DFT results

At the PBE0-D3(BJ) level, gaseous NbI3 shows a shortest Nb-I distance (centre to ligand) of 2.614 Å, a longest Nb-I distance (centre to ligand) of 2.631 Å, an intrinsic atomic orbital charge on the central Nb of 0.75 e and a Bader charge on the central Nb of 1.39 e.
According to ωB97X-D3(BJ), gaseous NbI5 (name: niobium pentaiodide) has a shortest Nb-I distance (center to ligand) of 2.599 Å, a longest Nb-I distance (center to ligand) of 2.641 Å, a smallest I-Nb-I angle of 90 degrees and a largest I-Nb-I angle of 180 degrees.